Crystal  Space group  Theory  Remark  Result
MoOCl3  P21/c  optB88-vdW//rev-vdW-DF2  not checked against measurements; has imaginary modes; open d shells are described poorly without a U  harmonic free energy of formation at 200 °C from solid Mo and O<sub>2</sub> gas at 1 bar and Cl<sub>2</sub> gas at 1 bar -1.074 eV per atom; harmonic free energy of formation at 300 °C from solid Mo and O<sub>2</sub> gas at 1 bar and Cl<sub>2</sub> gas at 1 bar -1.013 eV per atom; harmonic free energy of formation at 400 °C from solid Mo and O<sub>2</sub> gas at 1 bar and Cl<sub>2</sub> gas at 1 bar -0.953 eV per atom
Zr7P4  C2/m  optB88-vdW//rev-vdW-DF2  not checked against measurements  formation free energy at 200 °C with harmonic phonons, referenced to solid Zr and black phosphorus -1.167 eV per atom; formation free energy at 300 °C with harmonic phonons, referenced to solid Zr and black phosphorus -1.161 eV per atom; formation free energy at 400 °C with harmonic phonons, referenced to solid Zr and black phosphorus -1.155 eV per atom
rhodium iodide RhI<sub>3</sub>  C2/m, no. 12  optB88-vdW//rev-vdW-DF2  not checked against measurements  harmonic ΔG of formation from Rh(s) + I2(g) at 200 °C and 1 bar I2 -0.306 eV per atom; harmonic ΔG of formation from Rh(s) + I2(g) at 300 °C and 1 bar I2 -0.244 eV per atom; harmonic ΔG of formation from Rh(s) + I2(g) at 400 °C and 1 bar I2 -0.183 eV per atom
cobalt boride CoB  Pnma, no. 62  r2SCAN+rVV10//rev-vdW-DF2  not checked against measurements  formation free energy at 200 °C including harmonic vibrational contributions -0.318 eV per atom; formation free energy at 300 °C including harmonic vibrational contributions -0.318 eV per atom; formation free energy at 400 °C including harmonic vibrational contributions -0.318 eV per atom
Cl<sub>4</sub>MoO  P-1, no. 2  optB88-vdW//rev-vdW-DF2  not checked against measurements; has imaginary modes  harmonic free energy of formation at 200 °C from solid Mo and O<sub>2</sub> gas at 1 bar and Cl<sub>2</sub> gas at 1 bar -0.988 eV per atom; harmonic free energy of formation at 300 °C from solid Mo and O<sub>2</sub> gas at 1 bar and Cl<sub>2</sub> gas at 1 bar -0.925 eV per atom; harmonic free energy of formation at 400 °C from solid Mo and O<sub>2</sub> gas at 1 bar and Cl<sub>2</sub> gas at 1 bar -0.863 eV per atom
Ti4O7  P-1  r2SCAN+rVV10//rev-vdW-DF2  not checked against measurements; open d shells are described poorly without a U  harmonic ΔG of formation from Ti(s) + O<sub>2</sub>(g) at 200 °C and 1 bar O<sub>2</sub> -3.034 eV per atom; harmonic ΔG of formation from Ti(s) + O<sub>2</sub>(g) at 300 °C and 1 bar O<sub>2</sub> -2.975 eV per atom; harmonic ΔG of formation from Ti(s) + O<sub>2</sub>(g) at 400 °C and 1 bar O<sub>2</sub> -2.916 eV per atom
vanadium chloride VCl<sub>3</sub>  R-3, no. 148  r2SCAN+rVV10//rev-vdW-DF2  not checked against measurements; has imaginary modes; open d shells are described poorly without a U  harmonic ΔG of formation from V(s) + Cl<sub>2</sub>(g) at 200 °C and 1 bar Cl<sub>2</sub> -1.395 eV per atom; harmonic ΔG of formation from V(s) + Cl<sub>2</sub>(g) at 300 °C and 1 bar Cl<sub>2</sub> -1.335 eV per atom; harmonic ΔG of formation from V(s) + Cl<sub>2</sub>(g) at 400 °C and 1 bar Cl<sub>2</sub> -1.277 eV per atom
marcasite-type RuP2  Pnnm  r2SCAN+rVV10//rev-vdW-DF2  not checked against measurements  formation free energy at 200 °C with harmonic phonons, referenced to solid Ru and black phosphorus -0.673 eV per atom; formation free energy at 300 °C with harmonic phonons, referenced to solid Ru and black phosphorus -0.667 eV per atom; formation free energy at 400 °C with harmonic phonons, referenced to solid Ru and black phosphorus -0.661 eV per atom
Br<sub>4</sub>MoO  P-1, no. 2  optB88-vdW//rev-vdW-DF2  not checked against measurements; has imaginary modes  harmonic free energy of formation at 200 °C from solid Mo and O<sub>2</sub> gas at 1 bar and Br<sub>2</sub> gas at 1 bar -0.775 eV per atom; harmonic free energy of formation at 300 °C from solid Mo and O<sub>2</sub> gas at 1 bar and Br<sub>2</sub> gas at 1 bar -0.712 eV per atom; harmonic free energy of formation at 400 °C from solid Mo and O<sub>2</sub> gas at 1 bar and Br<sub>2</sub> gas at 1 bar -0.650 eV per atom
nickel phosphide Ni<sub>12</sub>P<sub>5</sub>  I4/m, no. 87  optB88-vdW//rev-vdW-DF2  not checked against measurements; has imaginary modes  formation free energy at 200 °C with harmonic phonons, referenced to solid Ni and black phosphorus -0.442 eV per atom; formation free energy at 300 °C with harmonic phonons, referenced to solid Ni and black phosphorus -0.445 eV per atom; formation free energy at 400 °C with harmonic phonons, referenced to solid Ni and black phosphorus -0.448 eV per atom
zirconium oxide Zr<sub>3</sub>O  R-3c, no. 167  RPBE//rev-vdW-DF2  not checked against measurements  harmonic ΔG of formation from Zr(s) + O<sub>2</sub>(g) at 200 °C and 1 bar O<sub>2</sub> -1.151 eV per atom; harmonic ΔG of formation from Zr(s) + O<sub>2</sub>(g) at 300 °C and 1 bar O<sub>2</sub> -1.123 eV per atom; harmonic ΔG of formation from Zr(s) + O<sub>2</sub>(g) at 400 °C and 1 bar O<sub>2</sub> -1.095 eV per atom
beta′-MoO<sub>3</sub>  -  optB88-vdW//rev-vdW-DF2  not checked against measurements  harmonic ΔG of formation from Mo(s) + O<sub>2</sub>(g) at 200 °C and 1 bar O<sub>2</sub> -1.805 eV per atom; harmonic ΔG of formation from Mo(s) + O<sub>2</sub>(g) at 300 °C and 1 bar O<sub>2</sub> -1.739 eV per atom; harmonic ΔG of formation from Mo(s) + O<sub>2</sub>(g) at 400 °C and 1 bar O<sub>2</sub> -1.673 eV per atom